r²SCAN predicts that barium monogermanide (P2_12_12_1) has a shear elastic modulus of 17 GPa and an elastic modulus of 43 GPa.
r²SCAN gives CaHfTeO6 (Pna2_1) a shear elastic modulus of 77 GPa and an elastic modulus of 194 GPa.
r2SCAN+U predicts that ZnMnTeO6 (P312) has a shear elastic modulus of 66 GPa and an elastic modulus of 173 GPa.
r2SCAN+rVV10 gives BaAc2GeSe2 (Pmma) a shear elastic modulus of 31 GPa and an elastic modulus of 77 GPa.
r²SCAN gives Hf13Mo3N16 (Pm-3m) a shear elastic modulus of 133 GPa and an elastic modulus of 345 GPa.